compound; space group; case; theory; remark; enthalpy relative to the Pnnm structure [meV/atom]
In₂Se (indium(I) selenide); #194; at 4 GPa; HSE06 hybrid DFT; doubtful: it includes the strain energy of another functional's geometry; -36.95
beryllium selenide BeSe₂; #12; at 2 GPa; RPA@r2SCAN; doubtful: it includes the strain energy of another functional's geometry; 146.8